Formula & Symmetry & System & Theory & Remark & Result \\
\hline
ZnAlSbTe & R3m & - & r²SCAN & - & min. optical phonon freq. at Γ (imag. as negative) 48.40 cm⁻¹; lattice thermal conductivity at 300 K, averaged over x, y and z 16.11 W/m·K; in-plane (⊥ c) lattice thermal conductivity at 300 K 16.38 W/m·K; κ$_L$,c(300 K) 15.55 W/m·K; average lattice thermal conductivity of the isotopically pure crystal at 300 K 16.76 W/m·K \\
L12 PtPd$_3$ & - & (001) in-plane biaxial strain of -2% & HSE & - & min. optical phonon freq. at Γ (imag. as negative) 127.8 cm⁻¹ \\
CoPt2Al4 & R-3m & +1.2% biaxial strain in the (0001) plane & GGA-PBEsol & - & min. optical phonon freq. at Γ (imag. as negative) 75.48 cm⁻¹ \\
B$_6$PAs$_3$Sb$_2$ & P3m1 & - & GGA-PBEsol & - & min. optical phonon freq. at Γ (imag. as negative) 65.41 cm⁻¹ \\
ordered Mg$_{0.25}$Cd$_{0.5}$Hg$_{0.25}$Se & I$\bar{4}$2m & (001) in-plane biaxial strain of +1.2% & GGA-PBEsol & - & min. optical phonon freq. at Γ (imag. as negative) 34.43 cm⁻¹ \\
La$_2$CoNiO$_6$ & R$\bar{3}$ & shear strain of +2.4% between the [11$\bar{2}$0] and [1$\bar{1}$00] directions & r²SCAN & - & min. optical phonon freq. at Γ (imag. as negative) 68.80 cm⁻¹ \\
ZrZnNi$_4$ & F$\bar{4}$3m & at p = 2.5 GPa & HSE12s & - & min. optical phonon freq. at Γ (imag. as negative) 94.73 cm⁻¹ \\
ScGaO$_3$ & Pcca & - & r²SCAN & - & min. optical phonon freq. at Γ (imag. as negative) 91.20 cm⁻¹; mean high-frequency relative permittivity 4.028; orientationally averaged refractive index in the long-wavelength limit 2.007 \\
Pd$_3$Si$_2$ & R$\bar{3}$m & (0001) in-plane biaxial strain of -2.4% & GGA-PBEsol & - & min. optical phonon freq. at Γ (imag. as negative) 62.32 cm⁻¹ \\
CsNbCl6 & R-3 & at 8 GPa & PET-MAD-S 1.6 (machine-learned potential) & - & min. optical phonon freq. at Γ (imag. as negative) 84.91 cm⁻¹ \\
CaPd$_2$PSb & I4mm & - & MACE-MPA-0 (machine-learned potential) & - & min. optical phonon freq. at Γ (imag. as negative) 16.04 cm⁻¹ \\
HfZr$_2$S$_2$Se$_4$ & P3m1 & at p = 3 GPa & MACE-MPA-0+D3(BJ) (machine-learned potential) & - & min. optical phonon freq. at Γ (imag. as negative) 24.06 cm⁻¹ \\
FeRh$_2$In & P4/mmm & at p = 3 GPa & r²SCAN & - & min. optical phonon freq. at Γ (imag. as negative) 138.2 cm⁻¹ \\
Au$_5$Ag & P$\bar{6}$2m & shear strain of +1.5% between the [0001] and [11$\bar{2}$0] directions & EAM (force field) & - & min. optical phonon freq. at Γ (imag. as negative) 50.81 cm⁻¹ \\
YMn2Zn & R3m & - & GGA-PBEsol & - & min. optical phonon freq. at Γ (imag. as negative) 129.7 cm⁻¹ \\
SrRuIrSe$_6$ & P312 & - & HSE & - & min. optical phonon freq. at Γ (imag. as negative) -53.93 cm⁻¹ \\
ordered In$_{0.5}$Ga$_{0.5}$P$_{0.5}$Sb$_{0.5}$ & R3m & - & r²SCAN & - & min. optical phonon freq. at Γ (imag. as negative) 32.42 cm⁻¹ \\
Ru$_2$CO & I4$_1$/amd & - & GGA-PBEsol & - & min. optical phonon freq. at Γ (imag. as negative) -232.1 cm⁻¹ \\
CrNi5 & Cmmm & - & r²SCAN & - & min. optical phonon freq. at Γ (imag. as negative) 188.1 cm⁻¹ \\
AlGeSb & R$\bar{3}$m & - & GGA-PBEsol & metallic, and in good metals electrons carry most of the heat; the lattice part leaves out scattering by electrons, so may be too high & min. optical phonon freq. at Γ (imag. as negative) 39.73 cm⁻¹; lattice thermal conductivity at 300 K, averaged over x, y and z 17.54 W/m·K; in-plane (⊥ c) lattice thermal conductivity at 300 K 19.25 W/m·K; κ$_L$,c(300 K) 14.11 W/m·K; average lattice thermal conductivity of the isotopically pure crystal at 300 K 18.16 W/m·K \\
ordered BeS$_{0.5}$Te$_{0.5}$ & I$\bar{4}$2d & - & r²SCAN & - & min. optical phonon freq. at Γ (imag. as negative) 126.9 cm⁻¹; mean high-frequency relative permittivity 6.172; orientationally averaged refractive index in the long-wavelength limit 2.484; birefringence (n$_e$ − n$_o$) 0.007 \\
CdGa$_4$P$_4$S & R3m & - & r²SCAN & - & min. optical phonon freq. at Γ (imag. as negative) 44.00 cm⁻¹; lattice thermal conductivity at 300 K, averaged over x, y and z 23.12 W/m·K; in-plane (⊥ c) lattice thermal conductivity at 300 K 29.66 W/m·K; average lattice thermal conductivity of the isotopically pure crystal at 300 K 24.68 W/m·K \\
Ga$_3$Al$_2$Bi$_3$Sb$_2$ & C2 & (001) in-plane biaxial strain of +0.8% & SevenNet-l3i5 (machine-learned potential) & - & min. optical phonon freq. at Γ (imag. as negative) 47.51 cm⁻¹ \\
TaP & P$\bar{6}$2m & - & GGA-PBEsol & - & min. optical phonon freq. at Γ (imag. as negative) 32.11 cm⁻¹ \\